Computed values

Crystal	System	Method	Remark	NQCC C_Q for ²H [MHz]	EFG tensor asymmetry
a-InGaZnO₄ at a low density of 4.75 g/cm³	H atom (neighbours Zn at 1.84 Å (which has 3 O), In at 1.94 Å (5 O), Zn at 1.97 Å (3 O); nearest O at 2.73 and 2.74 Å) at an O vacancy holding two H (charge +2; as one H on metal and a hydroxyl; the missing O was bonded to 1 In and 3 Zn; nearest metals Zn at 1.9 Å, In at 1.9 Å, Zn at 2.0 Å, Zn at 3.1 Å and Zn at 3.2 Å)	LAK on r2SCAN geometries	such values missed their lab check, which had only other elements; a learned potential made the glass; the sign means little, as η is near 1	0.040	0.97